Computed values

Crystal	System	Method	Remark	E_t − E_v (0/-1), Si0.25Ge0.75 [eV]
interstitial H near the interface of SiO2 on relaxed Si0.25Ge0.75(001)	site in a-SiO2 at 1.5 Å from interface no. 2, bound to 1 O in the +1 state and to 1 Si in the -1 state	r²SCAN	one site in one model; the H stays a proton, with its electrons on the stack's own atoms; its depth differs with its charge; the same calculation in HSE06 missed its lab check	0.28